Computed values

bare Mo(110), reaction MoO2Br2 → MoO2Br* + Br* at a full inhibitor layer of acetic acid (bound by AcOH → C2H3O* + O* + ½ H2; 3.9 per nm²), less one molecule per cell,, 1.54 nm² cell by rev-vdW-DF2//r2SCAN+rVV10 (remark: not checked against measurements) → reaction energy (from the separated reactants to the adsorbed products) -2.92 eV